DFT results

Task: estimate the RPBE//r2SCAN+rVV10 result for the reaction O-H* + SiH2I2 → O-SiH2I* + HI (first ligand exchange) on amorphous SiO2 with 4.1 OH per nm² (1.45 nm² cell) (remark: not checked against measurements; one patch of a glass that a learned potential made).
Answer: adsorption energy before reaction, E(adsorbed) − E(separated) 0.20 eV, energy of reaction between isolated reactants and isolated products 0.09 eV, reaction energy ΔE, separated reactants → separated products, at the most favorable site found -0.03 eV, reaction energy from separated reactants to adsorbed products, before desorption 0.20 eV and ΔE$_{des}$ of the gaseous product -0.10 eV

Task: estimate the harmonic transition-state theory on r2SCAN+rVV10//rev-vdW-DF2 result for the reaction Ru(C6H6)(chd)* + O* → Ru(cyclo[CH2CHCHCHCHCH])(C6H6)* + OH* on Ru(0001) precovered with 7.5 O per nm² (1.59 nm² cell, chd: 1,3-cyclohexadiene) (remark: the same calculation in rev-vdW-DF2 missed its lab check on clean surfaces' barriers; may be too fast, as any rise to the separated fragments isn't counted).
Answer: log10 of the forward rate constant in s⁻¹ at 200 °C, per site at unit coverages -2.1, log10 of the forward rate constant in s⁻¹ at 300 °C, per site at unit coverages 0.6 and log10 of the forward rate constant in s⁻¹ at 400 °C, per site at unit coverages 2.5

Q: What does rev-vdW-DF2 give for Ir_2 cluster on Ge(100)-(2×1) with H on both dimer atoms, one apiece (energetically lowest form found, including reactive binding to the surface) (remark: the same calculation in r2SCAN+rVV10 missed its lab check; may include a change of the surface itself; it reacts with the surface, and a lower structure may well be missing)?
A: The energy per atom to break the cluster up completely into isolated adatoms on the surface is 0.80 eV, the E/atom above the bulk metal is 1.24 eV and the average energy per atom needed to remove all atoms of the cluster from the surface to vacuum as free atoms is 6.47 eV.

Task: estimate the r2SCAN+rVV10 result for MoCl$_5$/a-Si$_3$N$_4$ (4.3 NH$_2$ nm⁻², 4.3 NH nm⁻²) (adsorbed as the whole molecule, 0.86 per square nanometre) (remark: not checked against measurements; one small patch, and a learned potential made the glass; the surface is metastable, as it has a lower form).
Answer: E$_{ads}$ (negative for stable adsorption) -1.61 eV

Q: What does RPBE-D3//r2SCAN+rVV10 give for N2 adsorbed on amorphous HfO2 with 6.7 OH per nm² (coverage 0.84 per nm², intact) (remark: not checked against measurements; one small patch, and a learned potential made the glass)?
A: The E$_{ads}$ (negative for stable adsorption) is -0.22 eV.

Q: What does transition-state theory on ωB97M(2)//PBE0-D3(BJ) give for the gas-phase reaction GeMe3(OEt) → GeHMe3 + MeCHO (remark: not checked against measurements)?
A: The log10 of the HPL rate constant k∞ in s⁻¹ at 200 °C is -16.0, the log10 of the HPL rate constant k∞ in s⁻¹ at 300 °C is -10.9 and the log10 of the HPL rate constant k∞ in s⁻¹ at 400 °C is -7.3.

Q: What does transition-state theory on optB88-vdW//r2SCAN+rVV10 give for MoO2Cl2 adsorbed on a full inhibitor layer of acetic acid (bound by AcOH + OH* → C2H3O2* + H2O; 4.5 per nm²) on hydroxylated monoclinic ZrO$_2$($\bar{1}$11) facet bearing 4.5 bridging OH groups per square nanometer (1.33 nm² periodic slab model) (remark: not checked against measurements; with estimated vibrations)?
A: The E$_a$(molecular desorption, 400 °C) in the Arrhenius rate law is 1.55 eV, the log10 of the first-order rate constant for molecular desorption in s⁻¹ at 250 °C is 3.7, the log10 of the first-order rate constant for molecular desorption in s⁻¹ at 400 °C is 7.1 and the log10 of the first-order rate constant for molecular desorption in s⁻¹ at 550 °C is 9.2.

Q: What does HSE06 hybrid DFT give for substitutional sulfur on the oxygen site in alpha-alumina (R$\bar{3}$c) (net magnetization 1 μB (q = +3), 0 μB (q = +2), metastable geometry for q = +3) (remark: one charge is never the lowest (negative U); such barriers missed their lab check, and real ones can be far lower)?
A: The classical hole capture barrier at charge +2 from the configuration coordinate diagram is 0.17 eV and the activation barrier for capture of a hole at charge +2, Marcus model is 0.19 eV.

Q: What does r2SCAN+rVV10 give for Hf$_{0.5}$Zr$_{0.5}$O$_2$ + 3.12 at.% Mg (cation basis), orthorhombic Pbca, antipolar, with 1.56% of O sites empty to balance the dopant charge (Zr$_{16}$Hf$_{15}$MgO$_{63}$ SQS supercell, one configuration, matched to the polar phase's (111) plane at +2% biaxial strain, own lowest-energy orientation) (remark: not checked against measurements)?
A: The shortest lattice parameter of the pseudocubic cell is 5.068 Å, the intermediate-length cell edge in the pseudocubic setting is 5.110 Å and the longest pseudocubic axis is 5.288 Å.

Task: estimate the r2SCAN meta-GGA result for a Zn atom (bonded to 4 O; 2.61 Å from the defect) at interstitial H (charge -1; as a hydroxyl; nearest metals Zn at 2.4 Å, Zn at 2.6 Å, In at 2.8 Å, In at 2.8 Å and In at 2.9 Å) in glassy InGaZnO$_4$ (remark: such values missed their lab check; a learned potential made the glass; it may ionize in a larger cell; metals trap two of the electrons, and in HSE06 such forms are almost never as stable as charge +1).
Answer: ⁶⁷Zn quadrupolar coupling constant C_Q 20.2 MHz and η$_Q$ 0.62

Task: estimate the scalar-relativistic r2SCAN result for the Se + Zr system (two neutral atoms in free space) (most stable electronic state found).
Answer: ε$_{HOMO}$(R = 2.2 Å) -4.27 eV

Task: estimate the HSE06//r2SCAN+rVV10 result for the removal of one surface atom as SiH(g) on H/Si(100), coverage 6.8 H nm⁻², adsorbed on the clean p(2×2) buckled-dimer reconstruction (in-plane supercell area: 1.18 nm2) (remark: not checked against measurements; an upper bound).
Answer: lowest removal energy found among the sites, with any ligands supplied by the surface 6.86 eV

Q: What does RPBE ΔSCF on r2SCAN+rVV10 geometries give for a surface Mo atom (bonded to H, O and 10 Mo, and to S of the adsorbate; 1.1 Å below the adsorbate-free surface's top heavy atom) beside reacted BuSH (split into C4H9S (on Mo) and H (on Mo)) on Mo(110)-(2×1) with 0.5 ML of O in threefold hollow sites (surface coverage 0.89 nm⁻²) (remark: its lab check passed, but had no case like this; other products may be lower)?
A: The BE(Mo 3d5/2) relative to the Fermi edge with single-line experimental calibration is 228.07 eV and the Mo 3d5/2 core-level shift with respect to the substrate line is 0.18 eV.

Q: What does LAK ΔSCF on r2SCAN geometries give for a Zn atom (neighbours O at 1.82, 1.84 and 1.99 Å; nearest metal Ga at 2.78 Å; 2.66 Å from the defect) at an O vacancy (charge +2; the missing O was bonded to 1 Ga and 2 Zn; nearest metals Zn at 2.4 Å, Ga at 2.5 Å, Zn at 2.7 Å, Zn at 3.0 Å and Zn at 3.4 Å) in non-crystalline In–Ga–Zn oxide with [In]:[Ga]:[Zn] = 5:1:3 (remark: not checked against measurements; a learned potential made the glass; includes a lasting rearrangement of the glass; without the cell's charged background, about 0.2 eV higher per unit of positive charge)?
A: The zinc 2p core-level binding energy minus its mean value in the film without defects is 0.78 eV.

Q: What does optB88-vdW//r2SCAN+rVV10 give for the reaction O-H* + RuCpEt(CO)2 → O-Ru(C5H5)(CO)2* + C2H6 (RuCpEt(CO)2 = dicarbonyl(cyclopentadienyl)(ethyl)ruthenium) on TiN(111) capped by 1 ML O in the next-layer N positions, with one in three O bearing H (0.93 nm² periodic slab model) (remark: not checked against measurements; a structure isn't fully relaxed; the gaseous product is hardly bound there)?
A: The ΔE, separated reactants → adsorbed products is -0.24 eV.

Task: estimate the transition-state theory on RPBE with PBEsol's prefactor result for a single Rh adatom at a B-type step on Rh(111) with 50% Sb in the edge row, at every other site (remark: the same calculation in r2SCAN+rVV10 missed its lab check on barriers; the adatom is metastable, as it's lower once it enters or rearranges the surface; the added element's arrangement is assumed; the prefactor is assumed, and may be tenfold off).
Answer: step-down rate per path via exchange with a step-edge atom at 25 °C 1.9e+07 s⁻¹, step-down rate per path via exchange with a step-edge atom at 100 °C 2e+08 s⁻¹, step-down rate per path via exchange with a step-edge atom at 250 °C 2.8e+09 s⁻¹ and step-down rate per path via exchange with a step-edge atom at 400 °C 1.2e+10 s⁻¹

Task: estimate the rev-vdW-DF2 on r2SCAN+rVV10 geometries result for the reaction Si-H + NH3 → Si-NH2 + H2 of one molecule with one Si-H bond in hydrogenated a-SiCN containing 39 atom % H (Si$_{36}$N$_{22}$C$_{28}$H$_{54}$ supercell) (single representative site, d(Si–H) = 1.49 Å, attacked Si coordination: 1 H + 3 C, leaving H coordination: 1 Si) (remark: barely checked against measurements; the glass is a bond-switching model; probably about 0.2 eV too low, to judge by coupled cluster on molecules).
Answer: transition-state energy relative to the gas-phase molecule and pristine glass 1.64 eV and reaction barrier measured from the molecule's most stable state beside the bond 1.64 eV

Task: estimate the RPBE result for Si dangling bond back-bonded to two N and one O near the Si$_4$O$_5$N$_2$/Si(001) interface (1.9 Å into the amorphous Si4O5N2 from interface 1, total charge 0, reaction: Si• + HCl → Si-Cl + H) (remark: one path at one site in one model; an end point may not be fully relaxed; not checked against measurements).
Answer: E$_{IS}$ − E(DB⁰) − E(HCl, gas) 0.21 eV, transition-state energy, E$_{TS}$, with the bare neutral dangling bond and HCl in the gas phase as the energy zero 1.12 eV, FS energy referenced to the separated reactants, neutral dangling bond and gas-phase HCl 0.86 eV and ΔE(∞), reactants and products each at infinite separation 0.64 eV

Task: estimate the r2SCAN+rVV10 result for polar o-Hf$_{0.5}$Zr$_{0.5}$O$_2$ with 9.38% of the cations replaced by Ti (stress-free, single Zr$_{15}$Hf$_{14}$Ti$_3$O$_{64}$ special quasirandom structure, collective polarization reversal through the Pbcm intermediate with oxygen crossing the cation planes) (remark: not checked against measurements).
Answer: barrier height for polarization switching 130.4 meV per formula unit, relative energy of the reversed state (initial state = 0, dopants not redistributed) 1.5 meV per formula unit and P$_s$ = ΔP/2 along the c axis 71.3 μC cm⁻²

Task: estimate the r2SCAN+rVV10 result for a freestanding Hf$_{0.5}$Zr$_{0.5}$O$_2$ membrane with ($\bar{1}$01) faces and 8 cation layers, derived from the monoclinic P21/c polymorph (lateral cell dimensions optimized, areas counted as cut, Hf and Zr on alternating atomic planes, nothing adsorbed) (remark: not checked against measurements; the k-mesh can miss a band edge).
Answer: IP (average of both sides) 6.92 eV, depth of the conduction band minimum below the vacuum level, averaged over both faces 2.29 eV and calculated band-gap energy (counting any surface states) 4.63 eV

Task: estimate the rev-vdW-DF2 result for AlH$_2$(N(CH$_3$)$_3$) surface species on Al-terminated Al$_3$Ti(110).
Answer: q$_{Bader}$(ads) -0.62 e, ΔΦ (after minus before adsorption) at one adsorbate per 1.4 nm² -1.21 eV and top harmonic vibrational frequency of the adsorbed species 3051 cm⁻¹